Simulation summary

Formula & Symmetry & Theory & Result \\
\hline
Co2Pt & I4/mmm & DFT-r2SCAN & theoretical band-gap energy 0.00 eV \\
Ti5Bi2 & C2/m & DFT-r2SCAN & total DOS at the Fermi energy calculated with SOC 0.85 per eV per atom \\
Pb4(BO3)2(SO4) & P2_1/c & DFT-r2SCAN & hole effective mass at 5° from the c axis 1.4 mₑ; mh at 5° to the (100) plane normal 2.8 mₑ; hole effective mass along the b axis 24 mₑ \\
ScPd5Ag2 & I4/mmm & DFT-r2SCAN & ε″ (interband, 3 eV) 13; ε″ (interband, 5 eV) 5.8 \\